Simulation summary

PBEsol predicts that CsTaOBrCl₃ (P1) (remark: doubtful) has an effective mass of electrons of 2.11 m₀. MVS gives BaScTe₃ (C2/m) an effective mass of electrons of 0.56 m₀. N12 predicts that RbGeH3 (P21/m) (remark: doubtful) has an effective mass of electrons of 0.38 m₀. LDA+SOC gives Li2MgZnAs2 (P-4m2) (remark: doubtful) an effective mass of electrons of 0.51 m₀.